DFT results

According to B3LYP-D4/C-PCM with 12 explicit outer waters, Sn(NH3)3(H2O)2²⁺ (aq) (roughly square pyramidal, singlet) has an average Sn–N(NH₃) bond distance of 2.350 Å, an average Sn–Ow bond distance of 2.842 Å, a H-bond count with outer waters (solute as donor) of 7 and a number of hydrogen bonds donated to the solute by outer-shell water molecules of 2. According to B3LYP-D4/C-PCM with 12 explicit outer waters, Sn(NH3)4²⁺ (aq) (sawhorse geometry, spin singlet) has an average Sn–N(NH₃) bond distance of 2.391 Å, a H-bond count with outer waters (solute as donor) of 6 and a number of hydrogen bonds donated to the solute by outer-shell water molecules of 0.00.